formula  space group  theory  result
AgPdPt  P3m1, trigonal  r2SCAN  smallest silver–silver separation d_min 2.78 Å; smallest palladium–palladium separation d_min 2.78 Å; smallest platinum–platinum separation d_min 2.78 Å
Ag2PdPt  R3m, rhombohedral  r2SCAN  smallest silver–silver separation d_min 2.80 Å; smallest palladium–palladium separation d_min 2.80 Å; smallest platinum–platinum separation d_min 2.80 Å
CaSb2Ti  R-3m, rhombohedral  r²SCAN+rVV10  minimum Ti–Sb interatomic distance 2.82 Å; minimum Ca–Sb interatomic distance 3.13 Å
Ag3BrCl4  Cc  r²SCAN+rVV10  minimum Ag–Cl interatomic distance 2.47 Å; minimum Ag–Br interatomic distance 2.61 Å